Computed values

DFT-r2SCAN gives a CaCu2S2(11-20) slab in P-3m1 (11.5 Å film) an IP of 4.00 eV.